Simulation summary

NHN(ads) → NH(ads) + N(ads) on the Cu(111) surface
functional: harmonic transition-state theory on r²SCAN+rVV10//rev-vdW-DF2
remark: the same calculation in rev-vdW-DF2 missed its lab check on barriers
log10(k_1/s⁻¹), forward step, T = 200 °C: 1.2
log10(k_1/s⁻¹), forward step, T = 300 °C: 3.1
log10(k_1/s⁻¹), forward step, T = 400 °C: 4.4
common logarithm of the rate constant of the back reaction in s⁻¹ per site, at 300 °C and unit coverages: 0.9

reaction IrCp(CO)* → Ir(Cp)* + CO* on Ir(111)
functional: harmonic transition-state theory on RPBE//rev-vdW-DF2
log10(k_1/s⁻¹), forward step, T = 200 °C: 12.2
log10(k_1/s⁻¹), forward step, T = 300 °C: 12.3
log10(k_1/s⁻¹), forward step, T = 400 °C: 12.3
common logarithm of the rate constant of the back reaction in s⁻¹ per site, at 300 °C and unit coverages: 6.7

elementary step Ti(NH2)I2* → TiI2* + NH2* on TiN(100) with mixed N/Ti termination
functional: harmonic transition-state theory on r²SCAN+rVV10//rev-vdW-DF2
remark: the same calculation in rev-vdW-DF2 missed its lab check on barriers
log10(k_1/s⁻¹), forward step, T = 200 °C: -1.8
log10(k_1/s⁻¹), forward step, T = 300 °C: 0.7
log10(k_1/s⁻¹), forward step, T = 400 °C: 2.5
common logarithm of the rate constant of the back reaction in s⁻¹ per site, at 300 °C and unit coverages: 11.2

decomposition of CH3Cl* into CH3* and Cl* over Ni/Si-terminated NiSi(010) (lattice constants ordered b < a < c)
functional: harmonic transition-state theory on rev-vdW-DF2
remark: this method missed its lab check on barriers
log10(k_1/s⁻¹), forward step, T = 200 °C: 6.9
log10(k_1/s⁻¹), forward step, T = 300 °C: 8.1
log10(k_1/s⁻¹), forward step, T = 400 °C: 9.0
common logarithm of the rate constant of the back reaction in s⁻¹ per site, at 300 °C and unit coverages: -9.1
base-10 logarithm of the reactive sticking coefficient at 300 °C: -3.8

the reaction SiFI3* → SiFI2* + I* on Ru/Si-terminated CsCl-type RuSi(110)
functional: harmonic transition-state theory on optB88-vdW//rev-vdW-DF2
remark: the same calculation in rev-vdW-DF2 missed its lab check on barriers; the saddle is mainly another motion than the bond's breaking
log10(k_1/s⁻¹), forward step, T = 200 °C: 12.0
log10(k_1/s⁻¹), forward step, T = 300 °C: 12.1
log10(k_1/s⁻¹), forward step, T = 400 °C: 12.2
common logarithm of the rate constant of the back reaction in s⁻¹ per site, at 300 °C and unit coverages: -4.9
base-10 logarithm of the reactive sticking coefficient at 300 °C: 0.0

reaction Al(N(CH3)2)2(CH3)* → Al(N(CH3)2)(CH3)* + N(CH3)2* on Al-terminated γ-TiAl(110)
functional: harmonic transition-state theory on r²SCAN+rVV10//rev-vdW-DF2
remark: the same calculation in rev-vdW-DF2 missed its lab check on barriers; the slab's lower magnetic state isn't used
log10(k_1/s⁻¹), forward step, T = 200 °C: 4.7
log10(k_1/s⁻¹), forward step, T = 300 °C: 6.2
log10(k_1/s⁻¹), forward step, T = 400 °C: 7.3
common logarithm of the rate constant of the back reaction in s⁻¹ per site, at 300 °C and unit coverages: 6.0
base-10 logarithm of the reactive sticking coefficient at 300 °C: 0.0

CH2C(O)CHC(CH2)O(ads) → CH2C(O)CHC(CH)O(ads) + H(ads) on the Co(0001) surface
functional: harmonic transition-state theory on r²SCAN+rVV10//rev-vdW-DF2
remark: the same calculation in rev-vdW-DF2 missed its lab check on barriers
log10(k_1/s⁻¹), forward step, T = 200 °C: 4.2
log10(k_1/s⁻¹), forward step, T = 300 °C: 5.8
log10(k_1/s⁻¹), forward step, T = 400 °C: 7.0

reaction MoF5* + SiCl3* → MoF4* + SiCl3F* on the Si-terminated tetragonal MoSi2(112) surface
functional: harmonic transition-state theory on r²SCAN+rVV10//rev-vdW-DF2
remark: the same calculation in rev-vdW-DF2 missed its lab check on barriers; a lower path, on which other bonds change too, may exist; further bonds break past the saddle
log10 of the forward rate constant in site⁻¹ s⁻¹ at 200 °C and unit coverages: -1.8
log10 of the forward rate constant in site⁻¹ s⁻¹ at 300 °C and unit coverages: 0.7
log10 of the forward rate constant in site⁻¹ s⁻¹ at 400 °C and unit coverages: 2.5
common logarithm of the rate constant of the back reaction in s⁻¹ per site, at 300 °C and unit coverages: 2.8